Computed values

Compound	Symmetry	Method	Result
La2PtCu3Ga4	No. 115	DFT-r2SCAN	electrons per atom (filled shells, Cu 3d) 9.7; band centre from the Fermi level (filled shells, Cu 3d) -3.27 eV; electrons per atom (filled shells, Ga 4s) 1.2; band centre from the Fermi level (filled shells, Ga 4s) -6.43 eV; electrons per atom (filled shells, Ga 4p) 2.3; band centre from the Fermi level (filled shells, Ga 4p) -2.64 eV
Cd2ZnTe2Se	No. 36	r2SCAN+rVV10	electrons per atom (filled shells, Cd 4d) 10; band centre from the valence band top (filled shells, Cd 4d) -8.29 eV; electrons per atom (filled shells, Zn 3d) 10; band centre from the valence band top (filled shells, Zn 3d) -6.68 eV; electrons per atom (filled shells, Te 5s) 1.9; band centre from the valence band top (filled shells, Te 5s) -10.81 eV